Computed values

formula  case  theory  remark  initial-state oxygen 1s core-electron binding energy minus its mean value in the film without defects [eV]  initial-state O 1s core-level shift (CLS) from the same atom's binding energy in the pristine structure [eV]
amorphous InGaZnO4  O atom (bonded to 1 Ga and 2 Zn; to 1 Ga and 3 Zn without the defect; 2.48 Å from the defect) at an O vacancy (charge +2; the missing O was bonded to 1 In, 2 Ga and 1 Zn; nearest metals In at 2.3 Å, Zn at 2.3 Å, Ga at 2.4 Å, Ga at 2.7 Å and Ga at 2.9 Å)  DFT-r2SCAN  not checked against measurements; a learned potential made the glass; includes a lasting rearrangement of the glass; without the cell's charged background, about 0.2 eV higher per unit of positive charge; with the core hole its sign may differ  0.02  0.06